Compound & Space group & System & Theory & Remark & Density of states N(E) averaged over approximately EF ± 0.4 eV [states/eV per atom] \\
\hline
RhSn2 & Cmce, orthorhombic & +1% strain applied along the [100] axis & r2SCAN & doubtful: the average over energy may be far from the value at the Fermi level itself, and can even change the other way & 0.350 \\